formula  symmetry  system  theory  remark  result
RhSi  P2₁3  0.2 at.% Si-rich  r2SCAN + transition-state theory with r2SCAN vibrations  this method missed its lab check on diffusion in compounds; a lower path may exist  Arrhenius activation energy of the Si net-transport diffusion coefficient (not the tracer one) at 300 °C 2.96 eV; base-10 logarithm of the net-transport diffusion coefficient of silicon, as distinct from its tracer value, in cm²/s at 100 °C -37.9; base-10 logarithm of the net-transport diffusion coefficient of silicon, as distinct from its tracer value, in cm²/s at 300 °C -23.9; base-10 logarithm of the net-transport diffusion coefficient of silicon, as distinct from its tracer value, in cm²/s at 400 °C -20.0; pre-exponential term D0 of Si diffusion (net transport, not tracer) 100 cm²/s; activation volume for net-transport (non-tracer) diffusion of Si 1.87 atomic volumes
gas-phase ligand-exchange reaction CrO₂Cl₂ + Zn(C₂H₅)₂ → CrO₂(C₂H₅)Cl + Zn(C₂H₅)Cl  -  -  CCSD(T)//ωB97X-D3(BJ)  not checked against measurements; a species has a lower, rearranged form  ΔH of reaction at 298 K -108.1 kJ mol⁻¹
the reaction Ir(CH2CHCHCH2)(Cp)* + H* → Ir(CH2CHCHCH2)* + CpH* on Ir(111)  -  -  RPBE//rev-vdW-DF2  the path may rise further; only an estimate, as no saddle converged  activation energy Ea (reference: reactants adsorbed separately) 1.43 eV
clean w-ZnO(101̄0)  -  reaction Zn* + 2 CH3OH(g) → Zn vacancy holding 2 H + Zn(OCH3)2(g) at a top Zn atom (originally bonded to 3 O), cell area 1.34 nm²  r2SCAN+rVV10  this method missed its lab check on which materials etch  overall reaction energy, normalized per atom removed 0.98 eV